Simulation summary

- TlSr2PuBr8 (No. 10): r2SCAN+rVV10 electron density-of-states effective mass 11 m_0, electron effective density of states (Nc) at 300 K 9.7e+20 cm^-3, CB1–CB2 separation within the CBM spin channel 0.00 eV, exchange splitting between the conduction band minima of the two spin channels 1.67 eV, mh* (DOS) 14 m_0, valence band effective density of states Nv at 300 K 1.3e+21 cm^-3
- C2H5N4Cl (No. 4): r2SCAN+rVV10 electron density-of-states effective mass 7.9 m_0, electron effective density of states (Nc) at 300 K 5.6e+20 cm^-3, energy of the next conduction band above the lowest one 0.00 eV, hole effective mass mh* 8.5 m_0, mh* (DOS) 15 m_0, valence band effective density of states Nv at 300 K 1.5e+21 cm^-3
- Sc2Mn2Ge2C (No. 139): DFT (r2SCAN) electron occupation of the 3d subshell per scandium atom 1.9, occupied Sc 3d band center relative to the Fermi level -2.20 eV, electron occupation of the 3d subshell per manganese atom 5.5, occupied Mn 3d band center relative to the Fermi level -3.24 eV, electron occupation of the 4s subshell per germanium atom 1.5, occupied Ge 4s band center relative to the Fermi level -9.03 eV
- C7H14Ag2N4S2 (No. 2): r2SCAN+rVV10 in-plane electron effective mass 7.0 m_0, electron density-of-states effective mass 4.5 m_0, electron effective density of states (Nc) at 300 K 2.4e+20 cm^-3, energy of the next conduction band above the lowest one 0.53 eV, hole effective mass mh* 4.6 m_0, in-plane mh* 3.3 m_0
- Hf2TiCu4Si4 (No. 71): DFT (r2SCAN) interband part of Im ε(ω) at a photon energy of 0.5 eV 44, interband part of Im ε(ω) at a photon energy of 0.75 eV 21, interband part of Im ε(ω) at a photon energy of 1 eV 23, interband part of Im ε(ω) at a photon energy of 1.25 eV 21, interband part of Im ε(ω) at a photon energy of 1.5 eV 19, interband part of Im ε(ω) at a photon energy of 2 eV 22
- Rb3SnSb3 (No. 8), 119Sn Mössbauer spectroscopy: r2SCAN+rVV10 Sn IS vs. CaSnO3 or SnO2 2.38 mm/s, Sn Mössbauer ΔEQ 1.32 mm/s, Vzz(Sn) -15.5 ×10²¹ V/m², quadrupole asymmetry parameter for tin 0.35
- MgAg6Al5 (Cmmm): DFT (r2SCAN) shear modulus μ 19.1 GPa, modulus of elasticity 53.7 GPa, Poisson coefficient 0.40, D_calc 6.72 g/cm^3, hydrostatic bulk modulus 93.4 GPa, universal elastic anisotropy index 0.73
- Ba2InO4 (No. 139): DFT (r2SCAN) Vzz(Ba) -3.58 ×10²¹ V/m², quadrupole asymmetry parameter for barium 0.00, magnitude of e²qQ/h at the Ba site 20.4 MHz, frequency of the uppermost Ba NQR line 10.2 MHz, Vzz(In) 0.69 ×10²¹ V/m², quadrupole asymmetry parameter for indium 0.00
- MgZrAu2Zn2 (No. 164): DFT (r2SCAN) optical absorption per unit volume of a small spherical particle in water between 400 and 700 nm 19 μm²/μm³, optical absorption per unit volume of a small spherical particle in water between 700 and 1350 nm 8.0 μm²/μm³
- BaS3O9 (P21): DFT (r2SCAN) formation energy from the elements -1.74 eV per atom
- In5Ga2Bi2 (Cmce): r2SCAN+rVV10 ρλ along the worst axis 17.7 ×10⁻¹⁶ Ω m²
- CuMn4O8 (No. 12): r2SCAN+U atomic volume 11.7 Å³/atom
- KAg2IrBr8 (No. 2): r2SCAN+rVV10 electron occupation of the 4p subshell per bromine atom 5.3, occupied Br 4p band center relative to the Fermi level -2.50 eV
- Ag2MnGeTe4 (I-42m): r2SCAN+rVV10 C11 56.4 GPa, C12 41.5 GPa, C13 40.2 GPa, C33 58.3 GPa, C44 17.4 GPa, C66 19.3 GPa
- KNa2YSi6O15 (Imma): r2SCAN with spin–orbit coupling spin-splitting energy ΔE (VB) 0.00 meV, valence-band spin-splitting coefficient α 0.00 eV Å, spin splitting of the conduction band 0.00 meV, SOC-induced spin-splitting parameter α (conduction band) 0.00 eV Å
- YCuSnSeS2 (No. 63): DFT (r2SCAN) atomic volume 22.4 Å³/atom